According to r2SCAN, ScTaN2 [P6_3/mmc, no. 194] has a Vzz(Sc) of -0.18 ×10²¹ V/m², an asymmetry parameter of the electric field gradient at Sc of 0.00, a Sc quadrupolar coupling magnitude of 0.951 MHz, a highest ν_NQR(Sc) of 0.204 MHz, a Vzz(Ta) of 3.84 ×10²¹ V/m² and an asymmetry parameter of the electric field gradient at Ta of 0.00.
According to r²SCAN+U, AlTaW2O8 [P2/c, no. 13] has a Vzz(Al) of 0.75 ×10²¹ V/m², an asymmetry parameter of the electric field gradient at Al of 0.31, an Al quadrupolar coupling magnitude of 2.66 MHz, a highest ν_NQR(Al) of 0.783 MHz, a Vzz(Ta) of -7.87 ×10²¹ V/m² and an asymmetry parameter of the electric field gradient at Ta of 0.64.
According to r2SCAN, RaIrF6 [R-3, no. 148] has a Vzz(Ra) of -9.57 ×10²¹ V/m², an asymmetry parameter of the electric field gradient at Ra of 0.50, a Vzz(F) of 17.5 ×10²¹ V/m² and an asymmetry parameter of the electric field gradient at F of 0.18.
At the r²SCAN+rVV10 level, InGaHfCl6 [P312, no. 149] shows a Vzz(In) of 0.60 ×10²¹ V/m², an asymmetry parameter of the electric field gradient at In of 0.00, an In quadrupolar coupling magnitude of 11.3 MHz, a highest ν_NQR(In) of 1.88 MHz, a Vzz(Ga) of 1.04 ×10²¹ V/m² and an asymmetry parameter of the electric field gradient at Ga of 0.00.
At the r2SCAN level, ZrMn2Ge2 [I4/mmm, no. 139] shows a Vzz(Zr) of -2.46 ×10²¹ V/m², an asymmetry parameter of the electric field gradient at Zr of 0.00, a Zr quadrupolar coupling magnitude of 10.5 MHz, a highest ν_NQR(Zr) of 3.14 MHz, a Vzz(Mn) of 3.20 ×10²¹ V/m² and an asymmetry parameter of the electric field gradient at Mn of 0.00.
At the r2SCAN level, Ba2Zn3In4Ge [P-4m2, no. 115] shows a Vzz(Ba) of -3.67 ×10²¹ V/m², an asymmetry parameter of the electric field gradient at Ba of 0.55, a Ba quadrupolar coupling magnitude of 21.0 MHz, a highest ν_NQR(Ba) of 11.0 MHz, a Vzz(Ge) of -7.68 ×10²¹ V/m² and an asymmetry parameter of the electric field gradient at Ge of 0.00.
According to r2SCAN, Y2Ni2Ag [Cmmm, no. 65] has a Vzz(Ag) of -10.8 ×10²¹ V/m² and an asymmetry parameter of the electric field gradient at Ag of 0.30.
According to r2SCAN, Mg8RuCu2 [Immm, no. 71] has a Vzz(Ru) of -4.82 ×10²¹ V/m², an asymmetry parameter of the electric field gradient at Ru of 0.54, a Ru quadrupolar coupling magnitude of 53.6 MHz, a highest ν_NQR(Ru) of 15.3 MHz, a Vzz(Cu) of 1.01 ×10²¹ V/m² and an asymmetry parameter of the electric field gradient at Cu of 0.19.